First-principles data

Q: What does a mean-field microkinetic model on rev-vdW-DF2 (worse than guessing on published processes) give for thermal ALD of NbSi2 on Si-terminated NbSi2(10-12) using Nb(CH3)3Cl2 and then SiH2I2 (doses: 10 Pa for 2 s then 100 Pa for 10 s, with 5 s purges) (remark: this model missed its lab check; the model has no sink for the precursor's carbon, so any that stays limits growth; some by-products' volatility is assumed; saturation is unsure, as dense layers rebuild the surface; self-limited growth)?
A: The net GPC (Nb, 300 °C) is 1.9 atoms/nm² and the net GPC (Si, 300 °C) is 3.8 atoms/nm².